{"formula": "VMo8", "sg": "I4/mmm", "case": "neutral V-on-Mo antisite (next to 8 Mo), 27-atom cell", "xc": "TASK", "mean density of states in a window of roughly ±0.4 eV centred on EF [states/eV per atom]": 0.554}
{"formula": "Ta2WTiC4", "sg": "Cmmm", "xc": "optPBE-vdW", "mean density of states in a window of roughly ±0.4 eV centred on EF [states/eV per atom]": 0.341}
{"formula": "NiLaN", "sg": "No. 131", "case": "substitutional O impurity at the N site (ON), 1 in 8", "xc": "HSE12s", "mean density of states in a window of roughly ±0.4 eV centred on EF [states/eV per atom]": 0.178}
{"formula": "Ti5RbSe8", "sg": "No. 12", "case": "neutral native Ti interstitial (Ti_i), 28-atom cell", "xc": "rev-vdW-DF2", "mean density of states in a window of roughly ±0.4 eV centred on EF [states/eV per atom]": 0.726}
{"formula": "Mg3CaBa2", "sg": "No. 123", "case": "neutral vacancy on the Ba sublattice (VBa), 24-atom cell", "xc": "PBEsol+D3(BJ)", "mean density of states in a window of roughly ±0.4 eV centred on EF [states/eV per atom]": 0.980}
{"formula": "Ti6SiC2", "sg": "No. 174", "xc": "DFT (r2SCAN)", "mean density of states in a window of roughly ±0.4 eV centred on EF [states/eV per atom]": 0.557, "E_mix (ref. Ti2Si and Ti2C, both P-62m) [meV/atom]": -19.98}
{"formula": "CdI2-type zirconium ditelluride", "xc": "r²SCAN+D3(BJ)", "mean density of states in a window of roughly ±0.4 eV centred on EF [states/eV per atom]": 0.259}
{"formula": "Co4HfY", "sg": "No. 216", "xc": "rVV10", "mean density of states in a window of roughly ±0.4 eV centred on EF [states/eV per atom]": 1.249, "degree of spin polarisation around EF [%]": -40.07, "largest atomic spin magnetic moment [Bohr magnetons]": 0.889}
{"formula": "Hf2TiSe2Te4", "case": "neutral Te vacancy (next to 1 Hf and 2 Ti) in a sheet, 27-atom cell", "xc": "r²SCAN+SOC", "mean density of states in a window of roughly ±0.4 eV centred on EF [states/eV per atom]": 0.378}
{"formula": "Al2ScB6", "sg": "No. 191", "case": "neutral Al-on-B antisite (AlB), 54-atom cell", "xc": "HLE17", "mean density of states in a window of roughly ±0.4 eV centred on EF [states/eV per atom]": 0.163}
{"formula": "La3RuTe", "sg": "C2/m", "case": "Cl substituting for Te, 1 in 6", "xc": "DFT (r2SCAN)", "remark": "doubtful: the cells may differ in a second way, such as a distortion that only some of them made, so their differences needn't come from the stated change", "mean density of states in a window of roughly ±0.4 eV centred on EF [states/eV per atom]": 0.706}
{"formula": "Fe2Ti5Zr6HfSe4", "sg": "No. 8", "xc": "DFT (r2SCAN)", "mean density of states in a window of roughly ±0.4 eV centred on EF [states/eV per atom]": 0.719, "E_mix (ref. Hf3Zr3FeSe2 and Zr3Ti3FeSe2, both P31m) [meV/atom]": 13.42}